First-principles data

At the r²SCAN with half a core hole level, an O atom (of a hydroxyl; neighbours Ga at 1.87 Å (which has 4 O), Zn at 2.00 Å (4 O); H at 0.989 Å; 0.99 Å from the defect) at interstitial H (charge +1; as a hydroxyl; nearest metals Ga at 2.3 Å, Zn at 2.4 Å, Zn at 2.5 Å, Ga at 2.6 Å and Zn at 3.2 Å) in amorphous InGaZnO4 (cooled at 3 K/ps) (1 eV broadening, energy scale calibrated to ZnO's measured peak) (remark: such values missed their lab check; a learned potential made the glass) shows an O K-edge onset energy (σ = 0.25 Mb) of 534.13 eV, a centroid energy of the O K-edge absorption spectrum between 528 and 548 eV of 540.28 eV, an O K-edge XAS peak position (1st of 3 peaks) of 536.3 eV, an O K-edge NEXAFS peak energy (2nd peak out of 3) of 540.2 eV and an O K-edge absorption peak energy (3rd of 3 peaks) of 546.1 eV. According to r²SCAN with a full core hole, an O atom (neighbours Zn at 1.92 Å (which has 5 O), Zn at 1.98 Å (5 O), Zn at 2.01 Å (4 O), In at 2.19 Å (5 O)) in amorphous indium gallium zinc oxide with an atomic ratio of In:Ga:Zn = 1:1:2 (quenched structure 3, no defects, broadening of 1 eV, energy axis shifted so the ZnO peak matches experiment) (remark: such values missed their lab check; a learned potential made the glass) has an O K-edge onset energy (σ = 0.25 Mb) of 532.00 eV, a centroid energy of the O K-edge absorption spectrum between 528 and 548 eV of 538.74 eV, an O K-edge XAS peak position (1st of 4 peaks) of 535.1 eV, an O K-edge NEXAFS peak energy (2nd peak out of 4) of 537.5 eV, an O K-edge absorption peak energy (3rd of 4 peaks) of 539.8 eV and an O K-edge XAS peak position (4th of 4 peaks) of 541.7 eV. At the LAK with a full core hole on r²SCAN geometries level, an O atom (of a hydroxyl; neighbours Zn at 2.03 Å (which has 4 O), Zn at 2.11 Å (5 O), In at 2.28 Å (5 O); H at 1.002 Å; 1.0 Å from the defect) at interstitial H (charge +1; as a hydroxyl; nearest metals Zn at 2.4 Å, Zn at 2.5 Å, Zn at 2.7 Å, Ga at 2.9 Å and In at 2.9 Å) in amorphous indium gallium zinc oxide with an atomic ratio of In:Ga:Zn = 1:3:6 (broadened by 1 eV, energy scale aligned to the experimental peak of ZnO) (remark: such values missed their lab check; a learned potential made the glass) shows an O K-edge onset energy (σ = 0.25 Mb) of 533.70 eV, a centroid energy of the O K-edge absorption spectrum between 528 and 548 eV of 539.14 eV, an O K-edge XAS peak position (1st of 3 peaks) of 536.5 eV, an O K-edge NEXAFS peak energy (2nd peak out of 3) of 538.4 eV and an O K-edge absorption peak energy (3rd of 3 peaks) of 543.3 eV. According to r²SCAN with half a core hole, an O atom (neighbours Ga at 1.82 Å (which has 5 O), Zn at 1.93 Å (4 O), In at 2.11 Å (5 O); 2.78 Å from the defect) at an O vacancy (charge +2; the missing O was bonded to 2 In and 1 Zn; nearest metals In at 2.6 Å, In at 2.6 Å, Zn at 2.9 Å, Ga at 3.1 Å and In at 3.5 Å) in amorphous In-Ga-Zn oxide (In:Ga:Zn = 3:1:1) (1 eV broadening, energy scale calibrated to ZnO's measured peak) (remark: such values missed their lab check; a learned potential made the glass; includes a lasting rearrangement of the glass) has an O K-edge onset energy (σ = 0.25 Mb) of 531.26 eV, a centroid energy of the O K-edge absorption spectrum between 528 and 548 eV of 539.11 eV, an O K-edge XAS peak position (1st of 3 peaks) of 534.8 eV, an O K-edge NEXAFS peak energy (2nd peak out of 3) of 537.2 eV and an O K-edge absorption peak energy (3rd of 3 peaks) of 543.6 eV. At the LAK with a full core hole on r²SCAN geometries level, the mean spectrum of 32 random O atoms in amorphous indium gallium zinc oxide with an atomic ratio of In:Ga:Zn = 2:1:2 (pristine, broadened by 1 eV, energies aligned to the experimental peak of ZnO) (remark: such values missed their lab check; a learned potential made the glass) shows an O K-edge onset energy (σ = 0.25 Mb) of 531.76 eV, a centroid energy of the O K-edge absorption spectrum between 528 and 548 eV of 538.45 eV and an O K-edge absorption peak energy (single peak) of 534.4 eV. At the LAK with a full core hole on r²SCAN geometries level, an O atom (neighbours Zn at 1.99 Å (which has 4 O), In at 2.12 Å (5 O), In at 2.16 Å (5 O)) in amorphous In-Ga-Zn oxide (In:Ga:Zn = 5:1:6) (defect-free, quenched sample 2, 1 eV broadening, energy scale calibrated to ZnO's measured peak) (remark: such values missed their lab check; a learned potential made the glass) shows an O K-edge onset energy (σ = 0.25 Mb) of 530.96 eV, a centroid energy of the O K-edge absorption spectrum between 528 and 548 eV of 538.18 eV, an O K-edge XAS peak position (1st of 3 peaks) of 532.5 eV, an O K-edge NEXAFS peak energy (2nd peak out of 3) of 538.9 eV and an O K-edge absorption peak energy (3rd of 3 peaks) of 542.1 eV. According to r²SCAN with half a core hole, the mean spectrum of 8 random O atoms in amorphous Ga2O3 (quenched structure 3, no defects, broadening of 1 eV, energy axis shifted so the ZnO peak matches experiment) (remark: such values missed their lab check; a learned potential made the glass) has an O K-edge onset energy (σ = 0.25 Mb) of 532.86 eV, a centroid energy of the O K-edge absorption spectrum between 528 and 548 eV of 539.48 eV, an O K-edge XAS peak position (1st of 2 peaks) of 534.9 eV and an O K-edge NEXAFS peak energy (2nd peak out of 2) of 539.0 eV. According to LAK with a full core hole on r²SCAN geometries, an O atom (neighbours Ga at 1.86 Å (which has 4 O), In at 2.16 Å (6 O), In at 2.17 Å (6 O)) in amorphous indium gallium zinc oxide with an atomic ratio of In:Ga:Zn = 1:2:1 (quenched structure 3, no defects, broadening of 1 eV, energy axis shifted so the ZnO peak matches experiment) (remark: such values missed their lab check; a learned potential made the glass) has an O K-edge onset energy (σ = 0.25 Mb) of 532.08 eV, a centroid energy of the O K-edge absorption spectrum between 528 and 548 eV of 538.46 eV, an O K-edge XAS peak position (1st of 3 peaks) of 534.9 eV, an O K-edge NEXAFS peak energy (2nd peak out of 3) of 538.7 eV and an O K-edge absorption peak energy (3rd of 3 peaks) of 545.1 eV. At the LAK with a full core hole on r²SCAN geometries level, an O atom (neighbours Ga at 1.89 Å (which has 5 O), Ga at 1.94 Å (5 O), In at 2.05 Å (6 O)) in amorphous indium gallium zinc oxide with an atomic ratio of In:Ga:Zn = 2:1:1 (quenched structure 4, no defects, broadening of 1 eV, energy axis shifted so the ZnO peak matches experiment) (remark: such values missed their lab check; a learned potential made the glass) shows an O K-edge onset energy (σ = 0.25 Mb) of 532.15 eV, a centroid energy of the O K-edge absorption spectrum between 528 and 548 eV of 539.27 eV, an O K-edge XAS peak position (1st of 3 peaks) of 533.8 eV, an O K-edge NEXAFS peak energy (2nd peak out of 3) of 540.2 eV and an O K-edge absorption peak energy (3rd of 3 peaks) of 545.3 eV. According to r²SCAN with a full core hole, an O atom (of a hydroxyl; neighbours Zn at 1.99 Å (which has 4 O), Zn at 2.01 Å (4 O), Zn at 2.02 Å (4 O); H at 0.995 Å; 1.0 Å from the defect) at interstitial H (charge +1; as a hydroxyl; nearest metals Zn at 2.5 Å, Zn at 2.5 Å, Zn at 2.5 Å, Zn at 2.6 Å and Zn at 2.7 Å) in amorphous indium-zinc oxide (1:3 In:Zn) (broadened by 1 eV, energy scale aligned to the experimental peak of ZnO) (remark: such values missed their lab check; a learned potential made the glass) has an O K-edge onset energy (σ = 0.25 Mb) of 533.90 eV, a centroid energy of the O K-edge absorption spectrum between 528 and 548 eV of 539.64 eV, an O K-edge XAS peak position (1st of 2 peaks) of 536.4 eV and an O K-edge NEXAFS peak energy (2nd peak out of 2) of 539.7 eV. According to r²SCAN with half a core hole, an O atom (neighbours Ga at 1.81 Å (which has 4 O), Zn at 1.93 Å (4 O), In at 2.09 Å (5 O)) in amorphous indium gallium zinc oxide with an atomic ratio of In:Ga:Zn = 1:3:2 (quenched structure 4, no defects, broadening of 1 eV, energy axis shifted so the ZnO peak matches experiment) (remark: such values missed their lab check; a learned potential made the glass) has an O K-edge onset energy (σ = 0.25 Mb) of 532.06 eV, a centroid energy of the O K-edge absorption spectrum between 528 and 548 eV of 539.17 eV, an O K-edge XAS peak position (1st of 3 peaks) of 537.0 eV, an O K-edge NEXAFS peak energy (2nd peak out of 3) of 541.7 eV and an O K-edge absorption peak energy (3rd of 3 peaks) of 546.7 eV. According to r²SCAN with a full core hole, an O atom (neighbours In at 2.05 Å (which has 5 O), In at 2.08 Å (5 O), In at 2.31 Å (6 O), In at 2.56 Å (6 O)) in amorphous indium gallium zinc oxide with an atomic ratio of In:Ga:Zn = 3:1:2 (quenched structure 3, no defects, broadening of 1 eV, energy axis shifted so the ZnO peak matches experiment) (remark: such values missed their lab check; a learned potential made the glass) has an O K-edge onset energy (σ = 0.25 Mb) of 531.49 eV, a centroid energy of the O K-edge absorption spectrum between 528 and 548 eV of 538.23 eV, an O K-edge XAS peak position (1st of 3 peaks) of 533.1 eV, an O K-edge NEXAFS peak energy (2nd peak out of 3) of 537.0 eV and an O K-edge absorption peak energy (3rd of 3 peaks) of 545.2 eV.